Formula  Symmetry  Case  Method  Remark  Result
PtPbAsO6  P312  neutral Li_i, 27-atom cell  optB88-vdW  -  density of states within about 0.4 eV of the Fermi level 0.298 states/eV per atom
WMo2CrN4  P-6m2  O_N (next to 3 Mo and 3 W), 1 in 16  HSE06  doubtful: the cells may differ in a second way, such as a distortion that only some of them made, so their differences needn't come from the stated change  substitution energy -0.37 eV
SrNiAl2  Cmcm  Tl_Al, 1 in 16  MACE-MPA-0 (machine-learned potential)  -  substitution energy 0.75 eV
UNi2Si2  Fmmm  Ga_Si, 1 in 12  PBEsol  -  substitution energy 1.09 eV
AuInBi(11-20) surface  P3m1  7.0 Å film  MACE-MPA-0 (machine-learned potential)  -  surface energy 0.40 J/m2
Ta5VSi2  P-4m2  -  MS1  -  formation energy -0.22 eV/atom
RhCo3  P63/mmc  neutral C_i, 24-atom cell, Co-rich  BEEF-vdW  doubtful: it includes the strain energy of another functional's geometry  formation energy 1.21 eV
chalcopyrite magnesium germanium arsenide  -  Ta_Ge, 1 in 8  r²SCAN  -  net spin moment of the cell 1 μB; largest spin moment on one atom 0.487 μB